Computed values

## orthorhombic Mn$_8$Si$_2$B$_3$ (Pmmn)
r2SCAN results
enthalpy of formation: -0.3 eV/atom

## P2-CoNaO$_2$ (P6$_3$/mmc), (10-10) slab, NSP calculation
r2SCAN results
surface energy: 1.4 J m-2